low-density non-crystalline InGaZnO4 (mass density 4.75 g/cm³), O atom (neighbours Zn at 1.85 Å (which has 3 O), In at 2.08 Å (6 O), In at 2.12 Å (5 O); 2.79 Å from the defect) at interstitial H (charge 0; as H on metal; nearest metals Zn at 1.7 Å, Ga at 2.0 Å, Zn at 3.3 Å, Zn at 3.7 Å and In at 3.7 Å)
functional: LAK on r²SCAN geometries
remark: a learned potential made the glass; the structure isn't a minimum in HSE06; this form is never the stable one in HSE06
Fermi contact coupling A_iso of ¹⁷O: -27.1 MHz
smallest-magnitude ¹⁷O A-tensor principal component: -7.9 MHz
principal value of A(¹⁷O) with the second-largest magnitude: -8.4 MHz
¹⁷O hyperfine coupling A_zz (largest-magnitude principal value): -65.1 MHz